Computed values

According to transition-state theory on RPBE with PBEsol's prefactor, a single Rh adatom at an A-type step on Rh(111) with In in every other edge site (remark: the same calculation in r2SCAN+rVV10 missed its lab check on barriers; the added element's arrangement is assumed; the prefactor is assumed, and may be tenfold off) has a rate per path of descending the step by exchange (25 °C) of 9.5e+08 s⁻¹, a rate per path of descending the step by exchange (100 °C) of 4.5e+09 s⁻¹, a rate per path of descending the step by exchange (250 °C) of 2.7e+10 s⁻¹ and a rate per path of descending the step by exchange (400 °C) of 7.1e+10 s⁻¹. According to transition-state theory on RPBE with PBEsol's prefactor, a single Cu adatom at a B-type step on Cu(111) with Co in every other edge site (remark: the same calculation in r2SCAN+rVV10 missed its lab check on barriers; the added element's arrangement is assumed; the prefactor is assumed, and may be tenfold off) has a rate per path of descending the step by exchange (25 °C) of 7.3e+09 s⁻¹, a rate per path of descending the step by exchange (100 °C) of 2.3e+10 s⁻¹ and a rate per path of descending the step by exchange (250 °C) of 8.3e+10 s⁻¹.